Simulation summary

Al(NMe2)3 adsorbed on bare W(110), adsorbed as the whole molecule, 0.88 per square nanometre | vdW-DF2 | min. d(Al–W), adsorbate Al to surface W: 2.75 angstrom